First-principles data

TiPdSi2 (100) surface in Pmn2_1, 3.9 Å thick | GGA-PBEsol | surface energy: 1.47 J m-2